Simulation summary

| Compound | Case | Theory | Remark | Result |
|---|---|---|---|---|
| monoclinic hafnium(IV) oxide | Y-Al pair (Y<sub>Hf</sub>–Al<sub>Hf</sub>), charge -1, spin 1/2, about C1 symmetry, nucleus: O with 3 Hf at 2.10 to 2.15 Å and 1 O at 2.17 Å, 2.17 Å from the atom with the most spin | HSE06 | this charge is never the stable one | isotropic ¹⁷O HFCC -71.8 MHz; anisotropic part b of the ¹⁷O hyperfine interaction (A∥ = a<sub>iso</sub> + 2b) -70.9 MHz; ¹⁷O NQCC -6.06 MHz; asymmetry parameter η 0.25; spin density integrated over the atom's Voronoi cell 0.429 electrons; site-projected net spin of s character (PAW sphere) 0.012 electrons |
| low-cristobalite SiO<sub>2</sub>(101) (single-silanol coverage: 4.9 nm⁻²) | band of the O-H stretch of weakly hydrogen-bonded OH bonded to Si (the lower in wavenumber of 2 such; one mode per cell) at the reacting site before the step O-H* + SiH3(NiPr2) → O-SiH3* + HNiPr2, 1.6 nm² supercell | r²SCAN+rVV10 | - | average length of the bonds undergoing the stretching vibration 0.968 Å; Cartesian harmonic force constant k coupling the two atoms along their bond 47.1 eV/Å²; H···O H-bond distance 2.30 Å |
| CH<sub>3</sub>CH<sub>2</sub>OH* dissociation to CH<sub>3</sub>CHOH* and H* on Ir(111) with 1.9 preadsorbed methylcyclopentadienyl groups per nm² | 1.61 nm² surface supercell | optB88-vdW//rev-vdW-DF2 | the same calculation in rev-vdW-DF2 missed its lab check on clean surfaces' barriers; any barrier to entering the layer is left out | transition-state level on the energy profile, with the gas-phase reactant as zero 0.00 eV |
| gaseous SiCl2(NMe2)2 | name: dichlorobis(dimethylamino)silane | G0W0@ωB97X-D3(BJ)//ωB97X-D3(BJ) | not checked against measurements | binding energy of the occupied level numbered 21 from the HOMO, degenerate sets counted once 28.4 eV |